First-principles data

Hf4SSe6Te [P3m1], -1.5% uniaxial strain along [1-100]
functional: PBE+D3(BJ)
strain averaged over the two transverse directions: 0.273 %

K2TiMoO6 [P4/mmm], at 5 GPa
functional: PBEsol
atomic volume: 11.6 Å^3/atom

GaAlO3 [R3c]
functional: LDA
remark: doubtful: it includes the strain energy of another functional's geometry
energy relative to the R32 ordering: -8.460 meV per atom

ScRuGe [P-62m]
functional: r2SCAN
density of states within about 0.2 eV of the Fermi energy: 0.259 states/eV per atom

PbMgSSe [P-6m2], on the lattice of PbCdSSe
functional: rev-vdW-DF2
electron effective mass: 0.41 m0

Ta3NbO10 [Pm]
functional: HSE06@PBE
calculated minimum direct energy gap: 4.228 eV

GaInAsSb [R3m], +4.5% uniaxial strain along [0001], other dimensions held
functional: LDA
minimum optical phonon frequency ω_min at the Γ point (imaginary modes negative): 47.64 1/cm

RbFeH4 [P4/mmm]
functional: r2SCAN
remark: not the ground state
net spin moment: 0.00 μB/atom

EuSiN2 [P3m1]
functional: PBEsol
net spin moment: 1.74 μB/atom

MgCdTe2 [P3m1], +1.5% biaxial strain in the (0001) plane
functional: PBEsol
remark: without LO-TO splitting
maximum zone-center phonon frequency (no LO-TO splitting): 238 1/cm

In2GaAlN4 [P3m1]
functional: MACE-MPA-0 (machine-learned potential)
formation enthalpy: -0.40 eV/atom

BaSrZr2O6 [P4/mmm]
functional: HSE06
calculated minimum direct energy gap: 5.132 eV

Sc2ZnSnO6 [P-6m2]
functional: PBEsol
harmonic mean of the directional hole effective masses: 6.475 m0

CuTaS3 [Pnma], -1% biaxial strain in the (001) plane
functional: PBEsol
remark: doubtful: the gap is so narrow that the bands may be inverted
harmonic mean of the directional hole effective masses: 1.319 m0

LiZn2O3 [C2/c], -1.6% uniaxial strain along [010]
functional: r2SCAN
remark: doubtful
density of states within about 0.4 eV of the Fermi energy: 0.544 states/eV per atom

Mo3CrN4 [C2/m], at 10 GPa
functional: PBEsol
density of states within about 0.4 eV of the Fermi energy: 0.524 states/eV per atom